Simulation summary

With DFT-r2SCAN, we obtain for Zr$_{2}$AuO (space group No. 63) a formation energy of -1.6 eV per atom.